Calculations on an O atom (bonded to 2 In, 1 Ga and 1 Zn at 1.91 to 2.25 Å) in amorphous InGaZnO4 of low density (5.24 g/cm³) (defect-free, quenched sample 6) with HSE06 on r2SCAN geometries (remark: such values missed their lab check; a learned potential made the glass) yield a nuclear quadrupole coupling constant C_Q of ¹⁷O of 2.58 MHz.